Computed values

According to Boltzmann equation in PET-MAD, on a structure that the potential relaxed and DFT didn't, Cs2S [Pnma] (temperature: 300) has a wave-like tunneling fraction of κL at room temperature from the Boltzmann transport equation with a machine learning potential of 28 %, a four-phonon scattering fraction for heat-carrying phonons at room temperature (BTE, MLIP) of 19 % and a cutoff MFP giving half of the total lattice thermal conductivity at room temperature by the BTE with a machine-learned force field of 5.0 nm.
At the Boltzmann equation in PET-MAD, on a structure that the potential relaxed and DFT didn't level, KCd2Zn2P3 [R-3m, rhombohedral] (temperature: 300) shows a wave-like tunneling fraction of κL at room temperature from the Boltzmann transport equation with a machine learning potential of 6 %, a four-phonon scattering fraction for heat-carrying phonons at room temperature (BTE, MLIP) of 15 % and a cutoff MFP giving half of the total lattice thermal conductivity at room temperature by the BTE with a machine-learned force field of 12.0 nm.
At the Boltzmann equation in PET-MAD, on a structure that the potential relaxed and DFT didn't level, MgCrO4 (magnesium chromate) [Cmcm, orthorhombic] (temperature: 300) shows a wave-like tunneling fraction of κL at room temperature from the Boltzmann transport equation with a machine learning potential of 4 %, a four-phonon scattering fraction for heat-carrying phonons at room temperature (BTE, MLIP) of 9 % and a cutoff MFP giving half of the total lattice thermal conductivity at room temperature by the BTE with a machine-learned force field of 20.7 nm.
At the Boltzmann equation in PET-MAD, on a structure that the potential relaxed and DFT didn't level, SrBeF4 (strontium fluoroberyllate) [P2_1/c, monoclinic] (temperature: 300) shows a wave-like tunneling fraction of κL at room temperature from the Boltzmann transport equation with a machine learning potential of 47 %, a four-phonon scattering fraction for heat-carrying phonons at room temperature (BTE, MLIP) of 15 % and a cutoff MFP giving half of the total lattice thermal conductivity at room temperature by the BTE with a machine-learned force field of 2.0 nm.
At the Boltzmann equation in PET-MAD, on a structure that the potential relaxed and DFT didn't level, BaNiO2 [Cmcm, orthorhombic] (temperature: 300) shows a wave-like tunneling fraction of κL at room temperature from the Boltzmann transport equation with a machine learning potential of 3 %, a four-phonon scattering fraction for heat-carrying phonons at room temperature (BTE, MLIP) of 14 % and a cutoff MFP giving half of the total lattice thermal conductivity at room temperature by the BTE with a machine-learned force field of 10.6 nm.
At the Boltzmann equation in PET-MAD, on a structure that the potential relaxed and DFT didn't level, L-Mg2NF (temperature: 300) shows a wave-like tunneling fraction of κL at room temperature from the Boltzmann transport equation with a machine learning potential of 3 %, a four-phonon scattering fraction for heat-carrying phonons at room temperature (BTE, MLIP) of 11 % and a cutoff MFP giving half of the total lattice thermal conductivity at room temperature by the BTE with a machine-learned force field of 70.3 nm.
According to Boltzmann equation in PET-MAD, on a structure that the potential relaxed and DFT didn't, RbAsO2 (rubidium metaarsenite) [Pbcm, orthorhombic] (temperature: 300) has a wave-like tunneling fraction of κL at room temperature from the Boltzmann transport equation with a machine learning potential of 9 %, a four-phonon scattering fraction for heat-carrying phonons at room temperature (BTE, MLIP) of 19 % and a cutoff MFP giving half of the total lattice thermal conductivity at room temperature by the BTE with a machine-learned force field of 9.6 nm.
At the Boltzmann equation in PET-MAD, on a structure that the potential relaxed and DFT didn't level, RhPS [P2_13, cubic] (temperature: 300) shows a wave-like tunneling fraction of κL at room temperature from the Boltzmann transport equation with a machine learning potential of 0.0 %, a four-phonon scattering fraction for heat-carrying phonons at room temperature (BTE, MLIP) of 2 % and a cutoff MFP giving half of the total lattice thermal conductivity at room temperature by the BTE with a machine-learned force field of 189.9 nm.
At the Boltzmann equation in PET-MAD, on a structure that the potential relaxed and DFT didn't level, marcasite-type osmium diantimonide (temperature: 300) shows a wave-like tunneling fraction of κL at room temperature from the Boltzmann transport equation with a machine learning potential of 0.0 %, a four-phonon scattering fraction for heat-carrying phonons at room temperature (BTE, MLIP) of 8 % and a cutoff MFP giving half of the total lattice thermal conductivity at room temperature by the BTE with a machine-learned force field of 70.7 nm.
At the Boltzmann equation in PET-MAD, on a structure that the potential relaxed and DFT didn't level, InGaO3 [P6_3/mmc, hexagonal] (temperature: 300) shows a wave-like tunneling fraction of κL at room temperature from the Boltzmann transport equation with a machine learning potential of 1 %, a four-phonon scattering fraction for heat-carrying phonons at room temperature (BTE, MLIP) of 4 % and a cutoff MFP giving half of the total lattice thermal conductivity at room temperature by the BTE with a machine-learned force field of 87.1 nm.
At the Boltzmann equation in PET-MAD, on a structure that the potential relaxed and DFT didn't level, LaSbS3 [Pna2_1, orthorhombic] (temperature: 300) shows a wave-like tunneling fraction of κL at room temperature from the Boltzmann transport equation with a machine learning potential of 14 %, a four-phonon scattering fraction for heat-carrying phonons at room temperature (BTE, MLIP) of 6 % and a cutoff MFP giving half of the total lattice thermal conductivity at room temperature by the BTE with a machine-learned force field of 16.7 nm.
According to Boltzmann equation in PET-MAD, on a structure that the potential relaxed and DFT didn't, P2S [Ama2, orthorhombic] (temperature: 300) has a wave-like tunneling fraction of κL at room temperature from the Boltzmann transport equation with a machine learning potential of 2 %, a four-phonon scattering fraction for heat-carrying phonons at room temperature (BTE, MLIP) of 9 % and a cutoff MFP giving half of the total lattice thermal conductivity at room temperature by the BTE with a machine-learned force field of 58.0 nm.
According to Boltzmann equation in PET-OMAD, on a structure that the potential relaxed and DFT didn't, MgAuScS3 [P3m1, trigonal] (temperature: 300) has a wave-like tunneling fraction of κL at room temperature from the Boltzmann transport equation with a machine learning potential of 7 %, a four-phonon scattering fraction for heat-carrying phonons at room temperature (BTE, MLIP) of 13 % and a cutoff MFP giving half of the total lattice thermal conductivity at room temperature by the BTE with a machine-learned force field of 10.1 nm.
At the Boltzmann equation in PET-MAD, on a structure that the potential relaxed and DFT didn't level, Rb2SiSe3 [C2/m, monoclinic] (temperature: 300) shows a wave-like tunneling fraction of κL at room temperature from the Boltzmann transport equation with a machine learning potential of 29 %, a four-phonon scattering fraction for heat-carrying phonons at room temperature (BTE, MLIP) of 18 % and a cutoff MFP giving half of the total lattice thermal conductivity at room temperature by the BTE with a machine-learned force field of 4.1 nm.
According to Boltzmann equation in PET-MAD, on a structure that the potential relaxed and DFT didn't, CaBeF4 (calcium fluoroberyllate) [I4_1/a, tetragonal] (temperature: 300) has a wave-like tunneling fraction of κL at room temperature from the Boltzmann transport equation with a machine learning potential of 9 %, a four-phonon scattering fraction for heat-carrying phonons at room temperature (BTE, MLIP) of 7 % and a cutoff MFP giving half of the total lattice thermal conductivity at room temperature by the BTE with a machine-learned force field of 10.7 nm.
At the Boltzmann equation in PET-MAD, on a structure that the potential relaxed and DFT didn't level, YSbO4 [P2/c, monoclinic] (temperature: 300) shows a wave-like tunneling fraction of κL at room temperature from the Boltzmann transport equation with a machine learning potential of 4 %, a four-phonon scattering fraction for heat-carrying phonons at room temperature (BTE, MLIP) of 7 % and a cutoff MFP giving half of the total lattice thermal conductivity at room temperature by the BTE with a machine-learned force field of 18.3 nm.
At the Boltzmann equation in PET-MAD, on a structure that the potential relaxed and DFT didn't level, La2Th3O9 [P-3m1] (temperature: 300) shows a wave-like tunneling fraction of κL at room temperature from the Boltzmann transport equation with a machine learning potential of 17 %, a four-phonon scattering fraction for heat-carrying phonons at room temperature (BTE, MLIP) of 9 % and a cutoff MFP giving half of the total lattice thermal conductivity at room temperature by the BTE with a machine-learned force field of 9.2 nm.
At the Boltzmann equation in PET-MAD, on a structure that the potential relaxed and DFT didn't level, Rb3BiS4 [R3c, rhombohedral] (temperature: 300) shows a wave-like tunneling fraction of κL at room temperature from the Boltzmann transport equation with a machine learning potential of 41 %, a four-phonon scattering fraction for heat-carrying phonons at room temperature (BTE, MLIP) of 15 % and a cutoff MFP giving half of the total lattice thermal conductivity at room temperature by the BTE with a machine-learned force field of 2.2 nm.
At the Boltzmann equation in PET-MAD, on a structure that the potential relaxed and DFT didn't level, KBaAlF6 [F-43m, cubic] (temperature: 300) shows a wave-like tunneling fraction of κL at room temperature from the Boltzmann transport equation with a machine learning potential of 11 %, a four-phonon scattering fraction for heat-carrying phonons at room temperature (BTE, MLIP) of 20 % and a cutoff MFP giving half of the total lattice thermal conductivity at room temperature by the BTE with a machine-learned force field of 10.7 nm.
According to Boltzmann equation in PET-MAD, on a structure that the potential relaxed and DFT didn't, LuAsO4 (lutetium arsenate) [I4_1/amd, tetragonal] (temperature: 300) has a wave-like tunneling fraction of κL at room temperature from the Boltzmann transport equation with a machine learning potential of 3 %, a four-phonon scattering fraction for heat-carrying phonons at room temperature (BTE, MLIP) of 5 % and a cutoff MFP giving half of the total lattice thermal conductivity at room temperature by the BTE with a machine-learned force field of 48.3 nm.
According to Boltzmann equation in PET-MAD, on a structure that the potential relaxed and DFT didn't, FePS [P2_1/c, monoclinic] (temperature: 300) has a wave-like tunneling fraction of κL at room temperature from the Boltzmann transport equation with a machine learning potential of 0.0 %, a four-phonon scattering fraction for heat-carrying phonons at room temperature (BTE, MLIP) of 5 % and a cutoff MFP giving half of the total lattice thermal conductivity at room temperature by the BTE with a machine-learned force field of 75.6 nm.
At the Boltzmann equation in PET-MAD, on a structure that the potential relaxed and DFT didn't level, KIrS2 [P6_3/mmc, hexagonal] (temperature: 300) shows a wave-like tunneling fraction of κL at room temperature from the Boltzmann transport equation with a machine learning potential of 0.0 %, a four-phonon scattering fraction for heat-carrying phonons at room temperature (BTE, MLIP) of 14 % and a cutoff MFP giving half of the total lattice thermal conductivity at room temperature by the BTE with a machine-learned force field of 85.4 nm.
According to Boltzmann equation in PET-OMat, on a structure that the potential relaxed and DFT didn't, SrUO4 (strontium uranate) [Cmmm, orthorhombic] (temperature: 300) has a wave-like tunneling fraction of κL at room temperature from the Boltzmann transport equation with a machine learning potential of 2 %, a four-phonon scattering fraction for heat-carrying phonons at room temperature (BTE, MLIP) of 7 % and a cutoff MFP giving half of the total lattice thermal conductivity at room temperature by the BTE with a machine-learned force field of 24.3 nm.
According to Boltzmann equation in PET-MAD, on a structure that the potential relaxed and DFT didn't, K2CdO2 [Pbcn] (temperature: 300) has a wave-like tunneling fraction of κL at room temperature from the Boltzmann transport equation with a machine learning potential of 16 %, a four-phonon scattering fraction for heat-carrying phonons at room temperature (BTE, MLIP) of 9 % and a cutoff MFP giving half of the total lattice thermal conductivity at room temperature by the BTE with a machine-learned force field of 16.0 nm.